{"compound": "HfRe", "space_group": "Pm3̄m, No. 221", "system": "O interstitial", "method": "DFT (r2SCAN)", "single-atom oxygen binding energy in the host [eV]": 3.50, "relaxation volume of one O interstitial [Å³]": 8.6, "O-induced change in net cell magnetic moment (one atom added) [μB]": 0.00}